DFT results

HSE06 predicts that a Na interstitial defect in m-HfO2 (remark: a lower state may be missing; the carriers may be the host's own; the host's gap may be too narrow; this method missed its lab check) has an E(+/0) - E_VBM of 5.42 eV and an E_CBM - E(+/0) of 0.26 eV.

r2SCAN predicts that Sn-doped InGaZnO4 (R3m, 25% of In sites substituted, 3.1×10²¹ cm⁻³) (gallium and zinc occupying different crystal layers, neutral dopant superlattice, r2SCAN cell parameters of the undoped host, SOC excluded) (remark: the same calculation in HSE06 missed its lab check; the Fermi level is uncertain) has an E_F − E_VBM of 3.436 eV and an optical band gap widening of 1.691 eV.

ωB97M-V/SMD//B3LYP-D4 predicts that the second transition state in the aqueous cleavage of the Si-O bond of SiF2-O in the ring SiF2O(SiH2O)4 (a cluster model of SiO2) by HF2⁻ (3 further explicit waters, etchant at 1 mol/L, associative path; at this point: Si-F forms and H transfer) has a Si-O Wiberg bond order (bond to the leaving group) of 0.62, an intrinsic atomic orbital partial charge on the central silicon atom of 1.96 e, an intrinsic atomic orbital (IAO) charge of the departing oxygen of -1.02 e and a Wiberg bond index of the forming Si–F bond of 0.18.

r2SCAN ΔSCF on r2SCAN+rVV10 geometries gives a C atom (in C3H8AlO2; bonded to H, O and 2 C) of the adsorbed product of the step O-AlMe(OiPr)* + H2O → O-Al(OH)(OiPr)* + CH4 (earlier: AlMe2(OiPr) monomer binds at O-H and loses Me as CH4) on SiO2(101) (α-cristobalite, single SiOH: 4.9 nm⁻²) (surface coverage 0.61 nm⁻²) (remark: not checked against measurements; the product may have lower forms) a C 1s XPS chemical shift vs. C bonded to H, O and 2 C in gaseous dimethylaluminium isopropoxide of -0.18 eV, an initial-state part of the C 1s shift (relative to C bonded to H, O and 2 C in gaseous AlMe2(OiPr)) of 0.37 eV and a final-state (screening) part of the C 1s shift (relative to C bonded to H, O and 2 C in gaseous AlMe2(OiPr)) of -0.55 eV.

LAK on r2SCAN geometries predicts that the nearest metal to an H on metal at an O vacancy holding one H (charge +1) in a-In–Ga–Zn–O with cation ratio In:Ga:Zn = 2:1:1 (remark: such values missed their lab check, which had only other elements; a learned potential made the glass; some sites include a lasting rearrangement of the glass) has an unsigned ¹¹⁵In QCC (C_Q), avg. of 7 In sites of 246 MHz, a min. absolute ¹¹⁵In QCC (C_Q, 7 In sites) of 134 MHz, an unsigned quadrupolar coupling C_Q of the ¹¹⁵In nucleus, greatest value among 7 sites where the species is In of 398 MHz and a 1σ scatter of absolute ¹¹⁵In C_Q values over 7 sites occupied by In of 105 MHz.

rev-vdW-DF2//r2SCAN+rVV10 predicts that Hf(NO3)4 adsorbed on Cu (111), bare (cell footprint 0.88 nm²) (remark: this method missed its lab check on desorption; the adsorbed molecule has a nearly broken bond) has an energy change on adsorption of the intact molecule (negative if bound) of -0.70 eV.

ωB97M-V/SMD//B3LYP-D4 predicts that the second transition state in the aqueous cleavage of the Ge-Ge bond of Ge(GeH3)2(OH)-GeH3 (a cluster model of germanium) by HF (3 further explicit waters, etchant at 1 mol/L, direct path with no adduct; at this point: H transfer) has an intrinsic atomic orbital partial charge on the central germanium atom of 0.95 e and an intrinsic atomic orbital (IAO) charge of the departing germanium of -0.20 e.

transition-state theory on r2SCAN+rVV10 gives the reaction RuCp2 → C10H9Ru* + H* (by C-H scission, with the H going to the surface's N; RuCp2 = bis(cyclopentadienyl)ruthenium) at a full inhibitor layer of acetylacetone (enol) (bound by Hacac → C5H7O2* + ½ H2; 3.4 per nm²) on clean TiN (100) facet (10 Pa gas pressure, 1.78 nm² cell) (remark: not checked against measurements; from a constrained structure, not a true saddle; with estimated vibrations) an Arrhenius parameter E_a for the rate constant from the adsorbed state at 250 °C of 5.35 eV, a log10(ν / s⁻¹) of the reaction out of the adsorbed state at 250 °C of 12.8, a log10 of the first-order rate constant for reaction of the adsorbed species, in s⁻¹, at 250 °C of -38.8 and a lg of the reactive collision probability at the surface at 250 °C of -50.5.

HSE06 predicts that a carbon dangling bond (three silicon neighbors) with added fluorine near the interface between SiO2 and the polar faces of 4H-SiC (model 3) (interface 2 (SiO2 on the carbon face, (000-1), of 4H-SiC), 0.9 Å into the 4H-SiC) (remark: one site in one model; one charge is only metastable; a lower structure may be missing; a nearby site is lower; a lower state of another sort isn't counted; this method missed its lab check) has a thermodynamic charge-state transition energy (0/-1) measured from the valence band top of 4H-SiC of 3.47 eV.

r2SCAN+rVV10 predicts that a shorted capacitor of polar (Pca21) Hf0.5Zr0.5O2 (111) between Ru(0001) electrodes (6 cation planes thick, ordered alloy, at -2% biaxial strain, hcp Ru strained to fit the film, abrupt single-domain model, polarization counted from cubic fluorite) (remark: not checked against measurements) has a second in-plane principal strain ε_2 of the electrode lattice-matched to the film (tension positive) of -2.1 % and a maximum principal strain of the electrode matched to the film (tensile positive) of 0.5 %.

DD-r2SCAN predicts that a vacancy of Si in beta-Si3N4 in P63/m (net spin 1 μB at charge -1 and 0 μB at charge -2) (remark: such barriers missed their lab check, and real ones can be far lower) has an activation barrier for capture of a hole at charge -2, Marcus model of 0.42 eV.

r2SCAN molecular dynamics predicts that one impact of a neutral 48 eV Ar atom on graphite(0001) slab (normal incidence, aimed 0.1 Å from the center of the widest gap in the top layer, impact parameters 1.32 and 1.36 Å to two top-layer C atoms, slab temperature 0 K, depth measured from the topmost host atom (negative above it)) (remark: one trajectory, not a mean) has a slab kinetic energy at 229.8 fs of 13.52 eV.

r2SCAN predicts that a Zn atom (bonded to 5 O; 2.59 Å from the defect) at interstitial H (charge +1; as a hydroxyl; nearest metals Ga at 2.6 Å, Zn at 2.6 Å, Ga at 2.6 Å, Ga at 2.9 Å and Ga at 3.3 Å) in a-In–Ga–Zn–O with cation ratio In:Ga:Zn = 2:3:1 (remark: such values missed their lab check; a learned potential made the glass) has a ⁶⁷Zn NQCC (C_Q) of 8.4 MHz and an asymmetry η_Q of the quadrupole coupling tensor of 0.43.

PBEsol predicts that wurtzite Al0.67Sc0.33N with O on 6.25% of the anion sites and compensating vacancies on 2.08% of the cation sites (stress-free, one quasi-random Al31Sc16N45O3 cell, uniform polarization reversal through the layered hexagonal structure) (remark: not checked against measurements) has a barrier height for polarization switching of 62.7 meV per formula unit and an energy of the polarization-reversed state with respect to the starting state, for a fixed dopant arrangement of 8.1 meV per formula unit.

PBEsol predicts that zinc and tantalum co-doped GaN, hexagonal BN-like polymorph with planarity enforced, 4.17% and 2.08% of cation sites respectively (zero pressure, one Ga45Zn2TaN48 SQS) (remark: not checked against measurements) has a relative energy with respect to the wurtzite phase of 422.2 meV per formula unit.

optB88-vdW//rev-vdW-DF2 gives the dissociation of adsorbed Al(CH2CHCH2)I into adsorbed Al(CH2CHCH2) and I on the Al/Rh-terminated RhAl(110) surface (remark: the same calculation in rev-vdW-DF2 missed its lab check; DFT didn't follow the whole path) an activation energy (E_a) relative to the adsorbed reactant state of 0.08 eV.

HSE06 gives a vacant O site paired with a F substitutional on O in monoclinic ZrO2 in P21/c, monoclinic (charge 0, spin 1/2, on the O site with 4 Zr at a mean 2.21 Å and the O site with 3 Zr at a mean 2.09 Å, about C1 symmetry, nucleus: O with 4 Zr at 2.13 to 2.31 Å, 3.95 Å from the atom with the most spin) a Fermi contact hyperfine coupling a_iso of ¹⁷O of -3.37 MHz, an anisotropic part b of the ¹⁷O hyperfine interaction (A∥ = a_iso + 2b) of -2.95 MHz, an oxygen-17 quadrupole coupling constant (QCC) of -1.26 MHz, an asymmetry of the EFG tensor of 0.13, a N↑ − N↓ in the atom's Voronoi cell of 0.037 electrons and a p-orbital spin population in the atom's PAW sphere of 0.009 electrons.

B2GP-PLYP-D3(BJ)//ωB97X-D3(BJ) predicts that the gas-phase dissociation CHFI → CHF + I (remark: not checked against measurements) has a ΔE_diss(0 K) of 2.16 eV.

HSE06 on r2SCAN geometries predicts that an O atom (bonded to 1 In, 1 Ga and 1 Zn; 3.79 Å from the defect) at interstitial H (charge -1; as H on metal; nearest metals Ga at 1.7 Å, Zn at 2.0 Å, Zn at 2.4 Å, Zn at 2.8 Å and Zn at 3.2 Å) in amorphous In-Ga-Zn oxide (In:Ga:Zn = 2:1:3) (remark: such values missed their lab check; a learned potential made the glass; usually not the lowest form at this charge; the sign means little, as η is near 1) has a C_Q(¹⁷O) of -3.69 MHz.

DD-RSH-CAM gives Zr on Ta's site in ferroelectric LiTaO3 in R3c a d_min(Zr–O), q = +3 of 1.92 Å, a Δr(Zr) from the lattice site, q = +3 of 0.34 Å, a d_min(Zr–O), q = -1 of 2.01 Å and a Δr(Zr) from the lattice site, q = -1 of 0.01 Å.

HSE06 on r2SCAN+rVV10 geometries gives tetragonal P42/nmc HfO2 with N occupying 3.12% of anion sites and compensating V_O on 1.56% of O sites (clamping: polar-phase (111) plane at -2% biaxial strain, orientation: lowest in energy for this phase, cell: Hf32O61N2) (remark: not checked against measurements; the tetragonal cell is distorted, and is tetragonal only on average) a calculated VBM–CBM gap (counting any defect levels) of 5.29 eV.

r2SCAN+rVV10 predicts that a free-standing Hf0.5Zr0.5O2 slab (parent phase: tetragonal P42/nmc, orientation: (110), cation layers: 8) (cations ordered in alternating Hf and Zr planes, 2 H2O added to each face of the 26 Å² surface cell, Miller indices for a 3.6 × 3.6 × 5.2 Å cell) (remark: not checked against measurements; it may have no barrier to the lower form; only metastable) has an out-of-plane distance between metal-ion layers 1 and 2, numbered from each free surface and averaged over the two of 2.532 Å, an out-of-plane distance between metal-ion layers 2 and 3, numbered from each free surface and averaged over the two of 2.527 Å, an out-of-plane distance between metal-ion layers 3 and 4, numbered from each free surface and averaged over the two of 2.534 Å and an out-of-plane distance between metal-ion layers 4 and 5, numbered from each free surface and averaged over the two of 2.531 Å.

r2SCAN on HSE06 geometries predicts that a H interstitial defect paired with a vacant Ga site in alpha-GaN (charge 0, spin 1, about Cs symmetry, nucleus: N with 3 Ga at 1.88 to 1.89 Å, 3.41 Å from the atom with the most spin) (remark: in a test radical the isotropic part was over 25% off the all-electron value) has an isotropic hyperfine parameter A_iso of ¹⁴N of 12.5 MHz and a nitrogen-14 anisotropic hyperfine parameter (A∥ − a)/2 of 4.32 MHz.

r2SCAN predicts that the I2 stacking fault on (0001) in Zn in P63/mmc, hexagonal (remark: rough) has an excess volume per unit fault area, ΔV/A of 0.19 Å.